{"compound": "MgCa2Te3", "space_group": "P2/m", "system": "(201) surface", "method": "r2SCAN+rVV10", "ionization energy [eV]": 5.0}